Calculated properties

Calculations on gaseous NbF5(NHMe2) (name: (dimethylamine)pentafluoroniobium) with ωB97X-D3(BJ) yield a Hirshfeld atomic charge of Nb of 1.03 e, a least positive Hirshfeld partial charge among the fluorine atoms of -0.26 e, a most positive F net atomic charge by Hirshfeld partitioning of -0.23 e and a Hirshfeld charge on the dimethylamine ligand of 0.26 e.